First-principles data

ωB97M-V/SMD//B3LYP-D4 gives the first intermediate in the aqueous cleavage of the Si-H bond of Si(OSiH3)3-H (a cluster model of silicon's native oxide) by NH2O⁻ (3 further explicit waters, etchant at 1 mol/L, associative path; at this point: adduct) a Wiberg bond index of the Si–H bond to the leaving group of 0.79, a central Si atomic charge (IAO) of 1.60 e and a q<sub>IAO</sub>(leaving H) of -0.24 e. ωB97M-V/SMD//B3LYP-D4 gives the second transition state in the aqueous oxidation of the Si-H bond of Si(OSiH3)3-H (a cluster model of silicon's native oxide) by H2O2 with H3O⁺ (3 further explicit waters, etchant at 1 mol/L, its parts already together, multistep oxidation; at this point: H-O forms, Si-H breaks, O-O breaks and 2 H transfers) a Wiberg bond index of the Si–H bond to the leaving group of 0.59, a central Si atomic charge (IAO) of 1.68 e and a q<sub>IAO</sub>(leaving H) of -0.22 e.